First-principles data

## beta-Si<sub>3</sub>N<sub>4</sub> (0001) surface, 6.0 NH<sub>2</sub>/nm² + 6.0 NH/nm², reaction N-H* + WF6 → N-WF5* + HF (first ligand exchange), in-plane supercell area 1.50 nm²
transition-state theory on HSE06-D3(BJ)//r2SCAN+rVV10 results
remark: r2SCAN+rVV10 missed its lab check on barriers; other bonds change too
log10 of the reaction rate per free site in s⁻¹ from the gas at 1 Torr and 200 °C: 0.9
log10 of the reaction rate per free site in s⁻¹ from the gas at 1 Torr and 300 °C: 0.9
log10 of the reaction rate per free site in s⁻¹ from the gas at 1 Torr and 400 °C: 0.8
log10[k(100 °C)/s⁻¹], starting from the adsorbed state: 0.2
log10[k(200 °C)/s⁻¹], starting from the adsorbed state: 2.9
log10[k(300 °C)/s⁻¹], starting from the adsorbed state: 4.7